Calculated properties

rSCAN gives Cs1 La1 O2 [No. 194] (at the lattice parameters of FrLaO2) a calculated band-gap energy of 3.26 eV.

PBEsol predicts that Mg1 N1 Sc3 [No. 221] has a ν_VRH of 0.252, a longitudinal wave speed cL in a polycrystal of 7.346 km s⁻¹, a S-wave velocity of the polycrystalline material of 4.231 km s⁻¹ and a θD from elastic constants of 534.1 K.

PBEsol gives Au1 Ni2 Sn2 [No. 156] (under 6 GPa pressure) a mean atomic volume of 16.0 Å³/atom.

HSE06 gives Au2 S1 Sn1 Te2 [No. 156] a lowest zone-center optical phonon frequency (negative if imaginary) of -113.8 cm⁻¹.

Measurements on Li2 O3 Zr1 (C2/c) find a formation enthalpy of -1757.3 kJ/mol (298 K). r2SCAN predicts that Li2 O3 Zr1 [No. 65] has an E_f of -2.96 eV atom⁻¹.

PBEsol+D3(BJ) gives RbLiHgTe2 [I-4m2] (remark: doubtful: it includes the strain energy of another functional's geometry) an E_f of -0.73 eV atom⁻¹.

r2SCAN predicts that Ba2MgP2 [Cmc21] has a unit-cell edge length a of 4.484 Å, a b lattice parameter of 16.98 Å, a unit cell dimension c of 8.050 Å, a density of 3.911 g/cc, an average nearest-neighbour interatomic distance of 2.857 Å and an average distance d_avg from Ba to the 7 nearest atoms of 3.364 Å.

PBEsol predicts that ScGa2 [P21/m] has an electronic density of states near the Fermi level (within about 0.4 eV) of 0.580 states/eV per atom and a maximum phonon frequency at Γ (simulation cell) of 272.7 cm⁻¹.